According to DFT (PBEsol), AgTlSe$_{2}$ [R$\bar{3}$m] has an a of 4.013 angstrom, a c-axis lattice parameter of 19.40 angstrom, a theoretical density of 8.658 g/cm^3, a ⟨d$_{NN}$⟩ of 2.776 angstrom, a shortest Se nearest-neighbour distance of 2.723 angstrom and a d$_{max}$ from Se to its first coordination shell of 2.936 angstrom.